Simulation summary

intergranular diffusion of rhenium along the Σ3(112)[1-10] symmetrical tilt boundary of bcc molybdenum by GGA-PBEsol (remark: the same calculation in r2SCAN missed its lab check) → energy change on segregation from the lowest-energy site in bulk Mo (negative if energetically favourable) -0.15 eV
ligand redistribution MoF5(g) + BCl3(g) → MoClF4(g) + BCl2F(g) by PBE0-D3(BJ)//ωB97X-D3(BJ) (remark: not checked against measurements) → activation enthalpy ΔH‡ at 298 K for the doublet pathway from isolated reactants -12.7 kJ/mol
addition reaction Ta((CH3)3CN)(N(CH3)2)3 + SiH2Cl2 → Ta(SiH2ClNC(CH3)3)(N(CH3)2)3Cl in the gas phase by ωB97X-D3(BJ) → molar entropy of the transition structure for elementary step 1 of 2 on the singlet PES relative to the separated reactants (298 K, 1 bar) -191.6 J/(mol K), zero-point vibrational energy (ZPVE) of the transition state relative to the separated reactants for singlet step 1 of 2 5.6 kJ/mol
OH-covered a-SiO2 with 4.1 OH nm⁻², reaction O-H* + O-Fe(C5H5)* → (O)2Fe* + CpH (later ligand exchange; following O-H* + FeCp2 → O-Fe(C5H5)* + CpH; the grafted Fe is bonded to one O and one OH of the surface), lateral cell area of 1.45 nm² by HSE06-D3(BJ)//r²SCAN+rVV10 (remark: not checked against measurements; its electronic state is in doubt; may be largely strain; one patch of a glass that a learned potential made; the path was followed in a higher electronic state) → reaction energy, final state = products on the surface before desorption -0.29 eV
cubic rocksalt (B1) GaN with lithium and titanium substituting 4.17% and 8.33% of the cations, respectively, unstressed, disorder represented by a single Ga42Ti4Li2N48 quasirandom cell by r²SCAN+rVV10 → N effective coordination number 5.9, average bond distance of N to its bonded neighbors 2.103 Å
a-InGaO (In:Ga = 2:1), O atom (bonded to 3 Ga at 1.83 to 2.22 Å), melt-quench model no. 6, without defects by LAK on r²SCAN geometries (remark: such values missed their lab check; a learned potential made the glass) → NQCC C_Q for ¹⁷O 4.87 MHz
amorphous InGaZnO4 with a low mass density of 5.24 g cm⁻³, In atom (neighbours O at 2.09, 2.12, 2.20, 2.22 and 2.44 Å; nearest metal In at 3.17 Å; 4.61 Å from the defect) at an O vacancy holding one H (charge 0; as H on metal; the missing O was bonded to 2 Ga and 1 Zn; nearest metals Zn at 1.8 Å, Ga at 2.0 Å, Ga at 2.8 Å, Ga at 3.7 Å and Ga at 4.0 Å) by LAK on r²SCAN geometries (remark: not checked against measurements; a learned potential made the glass; the isotropic part lacks core polarization; this form is never the stable one in HSE06) → isotropic hyperfine parameter a for In-115 41.9 MHz, ¹¹⁵In A-tensor principal value (smallest by absolute value) 41.6 MHz, ¹¹⁵In HFCC (intermediate-magnitude principal component) 41.8 MHz, ¹¹⁵In hyperfine coupling tensor principal component (largest in magnitude) 42.4 MHz
wurtzite gallium nitride [P6_3mc, hexagonal], Mn_{Ga}–Be_{i} pair, charge +2, Cs symmetry, local vibrational mode: the highest of 7 by PBEsol at r²SCAN's lattice → ω_harm 850 cm⁻¹
alpha-alumina, Ag_{i}, overall spin moment 1 μB when the defect charge is +2, 0 μB when it is +1 by HSE (remark: the same atoms are lower as another defect) → (+2/+1) level relative to the valence band maximum 1.91 eV, (+2/+1) level's depth below the conduction band minimum 6.21 eV
a-InGaZnO (In:Ga:Zn = 4:1:1), O atom (bonded to 1 In and 2 Ga; to 2 In and 2 Ga without the defect; 2.81 Å from the defect) at an O vacancy (charge +2; the missing O was bonded to 3 In and 1 Ga; nearest metals Ga at 2.3 Å, In at 2.6 Å, In at 2.6 Å, In at 2.6 Å and Zn at 2.7 Å) by LAK on r²SCAN geometries (remark: such values missed their lab check; a learned potential made the glass) → NQCC C_Q for ¹⁷O 4.44 MHz
4H-silicon carbide, Au_{Si}, 4H polytype, charge -2, spin 1/2, on the hexagonal site of Si, about Cs symmetry, nucleus: Si with 4 C at 1.80 to 1.90 Å, 3.12 Å from the atom with the most spin, mean of 2 alike by r²SCAN on HSE06 geometries → net spin within the atom's Voronoi cell 0.005 electrons
Al(OH)2(H2O)-NH2 + H2O2 reaction in water (Al–N bond oxidation, cluster model of AlN), with 3 extra water molecules treated explicitly, 1 mol L⁻¹ etchant, oxidation via a multistep mechanism by r²SCAN-D4/SMD//B3LYP-D4 (remark: this method missed its lab check; the metal has fewer neighbors than in many solids, so may react far more easily than its film; the metal may hold too few waters; ωB97M-V's barriers on metals are below measured ones) → Gibbs free energy barrier at 25 °C (largest rise from the reactants or any preceding minimum) 101.2 kJ/mol, log10 of the Eyring rate constant per bond (s⁻¹) at 25 °C and 1 M etchant -4.9
bare anatase TiO2(001), etch step CH3Cl(g) → CH3 (on 1 O) + Cl (on 1 Ti), with the surface's Ti-O parted (CH3Cl breaking its C-Cl bond), A = 1.28 nm² per surface cell by RPBE//r²SCAN+rVV10 (remark: not checked against measurements; the surface is metastable, as it has a lower form) → energy of adsorption before the reaction step (negative if bound) 0.02 eV, reaction energy relative to the separated reactants -0.73 eV
rearrangement of Hf(NH2)F4* into Hf(HF)(NH)F3* on the Hf/N termination of HfN(100) by optB88-vdW//rev-vdW-DF2 (remark: the same calculation in rev-vdW-DF2 missed its lab check) → forward activation barrier from the adsorbed reactant 2.50 eV
HfO2 (hafnium oxide) [Pca2_1, orthorhombic], Ti_{Hf}–H_{i} pair, charge +2, spin 1/2, about C1 symmetry, nucleus: O with 3 Hf at 2.01 to 2.20 Å, 4.97 Å from the atom with the most spin by PBEsol on HSE06 geometries (remark: the electron may be partly the host's own) → ¹⁷O Fermi contact term -2.79 MHz, ¹⁷O anisotropic HFCC A_aniso (A∥ = A_iso + 2A_aniso) -5.25 MHz, ¹⁷O NQCC 1.58 MHz, net spin within the atom's Voronoi cell 0.033 electrons
H2O* → OH* + H* on Ru(0001) precovered with 2.9 tmm nm⁻², 1.02 nm² cell, tmm: trimethylenemethane by rev-vdW-DF2 (remark: this method missed its lab check on clean surfaces' barriers) → forward activation barrier from the adsorbed reactant 0.56 eV, reverse barrier referenced to the products adsorbed separately 1.06 eV, transition-state energy referenced to the vapour-phase reactant 0.38 eV
surface step Al(CH3)Cl2* → AlCl2* + CH3* on aluminum/copper-terminated η2-CuAl(001), cell axes b < c < a by harmonic transition-state theory on RPBE//rev-vdW-DF2 → log10(k_f/s⁻¹) at 200 °C 5.4, log10(k_f/s⁻¹) at 300 °C 6.7, log10(k_f/s⁻¹) at 400 °C 7.6, 300 °C reverse rate constant per site at unit coverages, log10(k/s⁻¹) 10.3, log10 of the reaction probability per incident gas molecule at 300 °C -0.4
clean TiN(100), N atom (in H3N2; bonded to H and N, and to Ti of the surface) of the adsorbed product of the step N2H4 → NHNH2* + H* (N2H4 dissociates at a bond to H), adsorbed at a surface density of 0.86 × 10¹⁴ per cm² by r²SCAN ΔSCF on r²SCAN+rVV10 geometries (remark: its lab check passed, but had no case like this; the program warned about the relaxation's electronic state; the product may have lower forms) → E_B(N 1s) (E_F = 0, calibrated to one experimental line) 398.25 eV, ΔE_B(N 1s) relative to the substrate line 1.03 eV, N 1s CLS in the initial-state approximation, relative to the substrate peak -0.17 eV, final-state term of ΔE_B(N 1s) relative to the substrate peak 1.20 eV
H3PO4-mediated scission of the Si–O bond of Si(CH2OH)(OH)2-OSiH3, a cluster model of a low-κ film or a silane monolayer, in water, microsolvated by 3 extra waters, 1 mol/L etchant, associative route by r²SCAN-D4/SMD//B3LYP-D4 (remark: this method missed its lab check) → Gibbs free energy of the reactant complex relative to the separated reactants at 25 °C -1.8 kJ/mol, Gibbs free energy of the first intermediate (adduct) relative to the separated reactants at 25 °C 36.6 kJ/mol, Gibbs free energy change from the isolated reactants to the second transition state (hydrogen transfer) at 25 °C 50.8 kJ/mol, relative Gibbs energy of the adduct INT2 (25 °C, separated reactants as zero) 51.8 kJ/mol, G(TS3, Si-O breaking) − ΣG(isolated reactants) at 25 °C 55.6 kJ/mol, G_rel of the product complex (25 °C, reference: infinitely separated reactants) 17.7 kJ/mol
antipolar orthorhombic (Pbca) HfO2 with Al on 6.25% of the cation sites and H on 3.12% of the anion sites, stress-free, one quasi-random Hf30Al2O62H2 cell by LDA (remark: not checked against measurements) → energy above the polar orthorhombic phase (Pca2_1) -3.7 meV per formula unit
tetragonal strontium titanate, Au_{Ti}, charge -2, spin 1/2, about C1 symmetry, nucleus: Ti with 6 O at 1.82 to 2.07 Å, 3.9 Å from the atom with the most spin by HSE (remark: this charge is never the stable one; some of the distortion may be the host's own) → net spin within the atom's Voronoi cell 0.028 electrons, N_s↑ − N_s↓ in the atom's PAW sphere 0.002 electrons, net p-electron spin within the atom's projector augmented-wave sphere 0.003 electrons, d-orbital spin population in the atom's PAW sphere 0.030 electrons
second transition state in the aqueous cleavage of the Si-O bond of Si(OH)2F-OH by H3PO4 with H3O⁺, 3 further explicit waters, etchant at 1 mol/L, its parts already together, associative path; at this point: H transfer by B3LYP-D4/C-PCM → Si(central)–O(leaving) bond length 1.662 Å, imaginary frequency (absolute value) 520 cm⁻¹
free-standing TiO2(110) thin film (rutile, P42/mnm, 6 cation layers), Ba-doped on Ti sites in a 2×1 cell, 1 Ba and 1 O vacancy per 38 Å² cell, bare, dopants in the middle layers by r²SCAN+rVV10 (remark: not checked against measurements; the k-mesh can miss a band edge) → higher of the two faces' vacuum levels minus the valence band edge energy 7.77 eV, ionization energy of the surface with the lower vacuum level 7.11 eV, E_vac − E_CBM at the surface with the higher vacuum level 6.00 eV, lower-vacuum-level-side electron affinity 5.34 eV, calculated bandgap energy (counting any surface states) 1.77 eV
adsorbed Mg monomer on clean TaN(100) (cubic, distorted) by rev-vdW-DF2 (remark: a soft, vacancy-free slab, unlike the real crystal) → nearest-neighbor N distance at the saddle point of the minimum-barrier hop 2.87 Å, saddle-point height over the outermost atom of the clean surface, lowest-energy hopping path 2.05 Å, Bader charge at the transition state for the most favourable hop 0.57 e, absolute Hirshfeld spin moment of the adatom at the saddle point of the easiest hop 0.00 μB
intermediate of the gas-phase ligand exchange AlH(CH3CH(CH3)O)(CH3) + BH3 → AlH2(CH3CH(CH3)O) + BH2CH3, singlet state, old and new bonds both present by ωB97X-D3(BJ) → distance between the B and C atoms that become bonded in the reaction 1.70 Å, B–C Mayer BO (bond made in the reaction) 0.82
bare, unpassivated (-111) surface of the monoclinic polymorph of ZrO2, surface Zr atom (bonded to 6 O, and to O and C of the adsorbate; 0.9 Å below the adsorbate-free surface's top heavy atom) beside intact adsorbed CO2, adsorbed at a surface density of 0.75 × 10¹⁴ per cm² by HSE06 ΔSCF on r²SCAN+rVV10 geometries (remark: its lab check passed, but had no case like this; its calibration, in a metal, may not carry over; less sure for a transition metal in a compound) → E_B(Zr 3d5/2) (adsorbate-free surface E_vac = 0, calibrated to one experimental line) 187.03 eV
reaction Cu(P(CH3)3)(acac)* → Cu(CH3C(O)CHC(CH2)O)(P(CH3)3)* + H* on Al-terminated θ-CuAl2(001) precovered with 21.9 Cu per nm², 1.83 nm² cell, acac: acetylacetonate by harmonic transition-state theory on RPBE//rev-vdW-DF2 (remark: the surface itself rearranges; a bond is so stretched that an adsorbate may be little more than its pieces; the layer rearranges into a lower form than its reference; an adsorbed state may be short-lived; it may split as it lands; counts from the reactant's rearranged layer; the top may be too high, as its layer is in a higher form than the reactant's; the layer is metastable; may be too fast, as any rise to the separated fragments isn't counted) → log10(k_f/s⁻¹) at 200 °C -1.2, log10(k_f/s⁻¹) at 300 °C 1.0, log10(k_f/s⁻¹) at 400 °C 2.6
Hf site occupied by Y in a stack of amorphous HfO2 between two TiN(001) contacts, 2.4 Å from the terminating plane of the electrode at interface 1, local bonding 1 N + 5 O, density per area 8.6×10¹³ cm⁻² by HSE (remark: one site in one model) → ΔN_Bader of the electrode due to the defect (positive for electrons gained) -0.35, q_B(Y), the net Bader charge 2.21 e
the reaction SiH3Cl* → SiH2Cl* + H* on Si-terminated NbSi2(10-12) precovered with 13.7 Si per nm², 1.53 nm² cell by harmonic transition-state theory on rev-vdW-DF2 (remark: this method missed its lab check on clean surfaces' barriers; the surface itself rearranges; the layer has a lower arrangement that the search missed) → 300 °C reverse rate constant per site at unit coverages, log10(k/s⁻¹) 1.2
Si(100)(2×1) with 0.5 ML NH2 and 0.5 ML H paired on each dimer, with NH2 confined to one side of the row, F atom (in C5H2F6O2; bonded to C; one of 6 alike) of reacted hexafluoroacetylacetone (enol) (inserted into a surface Si-Si bond), adsorbed at a surface density of 0.85 × 10¹⁴ per cm² by r²SCAN on r²SCAN+rVV10 geometries (remark: other products may be lower) → ground-state QTAIM charge of F -0.67 e, Bader charge on core-ionised F, counting the hole's positive charge 0.06 e, adsorbate's uptake of Bader electrons in response to core ionisation (overstates the charge transfer) 0.20, initial-state ΔBE(F 1s) range across like atoms (max − min) 0.36 eV
ZrB2 (zirconium diboride) [P6/mmm, hexagonal], iron impurity atoms dissolved, rich limits from the elemental reference phases or the onset of spontaneous vacancy formation, neglecting secondary compound phases by optB86b-vdW on r²SCAN geometries (remark: not checked against measurements; may not be converged with the cell's size; this route is in doubt) → equilibrium interstitial diffusion activation energy Q in the Zr-rich limit, measured from its lowest-energy site 5.79 eV, equilibrium interstitial diffusion activation energy Q in the B-rich limit, measured from its lowest-energy site 7.24 eV
ordered Hf0.5Zr0.5O2 [Pc, monoclinic], Fe_{Hf}, spin-polarized, total moment 4 μB at charge state +2 and 5 μB at charge state +1, not the lowest-energy structure but a metastable one at charge state +2 by DD-r²SCAN (remark: the same atoms are lower as another defect; may be a broken-symmetry spin state; the spin is unsure; the host also self-traps holes; from an extrapolated curve; such barriers missed their lab check, and real ones can be far lower) → classical thermal barrier for hole capture from the 1D configuration-coordinate model, starting charge state +1 0.03 eV, Marcus activation energy for hole capture by the defect in charge state +1 0.04 eV